Calculated properties

| Formula | Symmetry | Functional | Remark | Enthalpy of formation [eV/atom] | measured |
|---|---|---|---|---|---|
| Ga4PAs2Sb | P-42m | PBEsol | - | -0.25 | - |
| zircon-type ZrSiO4 | - | LAK | doubtful: it includes the strain energy of another functional's geometry | -3.49 | formation enthalpy = -2023.8 kJ/mol (zircon, 298 K) |
| Ti2RhPtAl2 | P-6m2 | LDA | - | -0.88 | - |
| Cu2TeI3Br3 | P1 | PBEsol+D3(BJ) | doubtful: this method may have relaxed the cell to another structure than the given one | -0.50 | - |
| Rh3CuNi4 | P4/mmm | MACE-MPA-0 (machine-learned potential) | - | 0.05 | - |
| ScSbCo2O6 | R3 | SCAN+rVV10 | not the ground state; doubtful: it includes the strain energy of another functional's geometry | -2.10 | - |
| RhCu2Zn4 | I4/mmm | r²SCAN | - | -0.22 | - |
| Pd2AgSn | Fm-3m | r²SCAN+rVV10 | - | -0.41 | - |